Simulation summary

When N(CH3)3 adsorbed on the θ-phase CuAl2 (101) surface, Al/Cu-terminated (surface cell area 1.41 nm²) is calculated with rev-vdW-DF2 (remark: not checked against measurements), the mean adsorption energy per adsorbate (negative if bound) (0.7 per nm²) is -1.04 eV, the mean adsorption energy per adsorbate (negative if bound) (1.4 per nm²) is -0.95 eV, the mean adsorption energy per adsorbate (negative if bound) (2.1 per nm²) is -0.84 eV and the mean adsorption energy per adsorbate (negative if bound) (2.8 per nm²) is -0.78 eV.
We ran r2SCAN+rVV10//rev-vdW-DF2 on NH3 adlayer on Al-terminated Ni2Al3(10-11) (surface cell area 1.21 nm²) (remark: not checked against measurements) and found that its mean adsorption energy per adsorbate (negative if bound) (0.8 per nm²) is -1.23 eV, its mean adsorption energy per adsorbate (negative if bound) (4.1 per nm²) is -1.02 eV, its mean adsorption energy per adsorbate (negative if bound) (5.8 per nm²) is -0.83 eV and its mean adsorption energy per adsorbate (negative if bound) (8.3 per nm²) is -0.62 eV.
When CH2CHCHCH2/Rh(100) (surface cell area 1.16 nm²) is calculated with RPBE//rev-vdW-DF2, the mean adsorption energy per adsorbate (negative if bound) (0.9 per nm²) is -1.38 eV, the mean adsorption energy per adsorbate (negative if bound) (1.7 per nm²) is -1.33 eV, the mean adsorption energy per adsorbate (negative if bound) (2.6 per nm²) is -1.16 eV and the mean adsorption energy per adsorbate (negative if bound) (3.4 per nm²) is -0.94 eV.
We ran optB88-vdW//rev-vdW-DF2 on an adlayer of cod on Al/Cu-terminated η2-CuAl(001) (axes b < c < a) (1.48 nm² cell, cod: 1,5-cyclooctadiene) (remark: not checked against measurements; at best metastable in rev-vdW-DF2; a forced packing, past saturation) and found that its mean adsorption energy per adsorbate (negative if bound) (4.7 per nm²) is 0.98 eV.
We ran rev-vdW-DF2 on NH3(ads) on RuAl(110), mixed Al–Ru termination (surface cell area 1.01 nm²) (remark: not checked against measurements; at best metastable in rev-vdW-DF2) and found that its mean adsorption energy per adsorbate (negative if bound) (6.9 per nm²) is -0.62 eV.
We ran r2SCAN+rVV10//rev-vdW-DF2 on a NO adlayer on Al-terminated D0₂₃ ZrAl3(110) (surface cell area 1.47 nm²) (remark: not checked against measurements; the surface itself rearranges; at best metastable in rev-vdW-DF2) and found that its mean adsorption energy per adsorbate (negative if bound) (7.5 per nm²) is -2.72 eV.
We ran RPBE//rev-vdW-DF2 on AlCl adlayer on Al-terminated NiAl(100) (surface cell area 1.0 nm²) (remark: not checked against measurements) and found that its mean adsorption energy per adsorbate (negative if bound) (1.0 per nm²) is -2.47 eV, its mean adsorption energy per adsorbate (negative if bound) (3.0 per nm²) is -2.17 eV, its mean adsorption energy per adsorbate (negative if bound) (4.0 per nm²) is -2.12 eV, its mean adsorption energy per adsorbate (negative if bound) (5.0 per nm²) is -2.02 eV, its mean adsorption energy per adsorbate (negative if bound) (6.0 per nm²) is -1.94 eV and its mean adsorption energy per adsorbate (negative if bound) (7.0 per nm²) is -1.86 eV.